Calculated properties

[PBEsol] triclinic GaAlTeSSe (P1): volume per atom = 26 Å3/atom
[PBEsol] In2Al2N3As (Cm): density of states N(E) averaged over approximately E_F ± 0.2 eV = 0.075 states/eV per atom